r2SCAN meta-GGA predicts that Fe3Co3Ga2 (Pmmm) has a Fe 3d orbital occupancy per atom of 6.7, a band center ε_3d − EF of occupied Fe states of -2.89 eV, a Co 3d orbital occupancy per atom of 7.9, a band center ε_3d − EF of occupied Co states of -2.21 eV, a Ga 4s orbital occupancy per atom of 1.2 and a band center ε_4s − EF of occupied Ga states of -7.66 eV.
r2SCAN meta-GGA gives orthorhombic Au2K8OSe (Cmmm) a Se 4p orbital occupancy per atom of 5.3 and a band center ε_4p − EF of occupied Se states of -2.23 eV.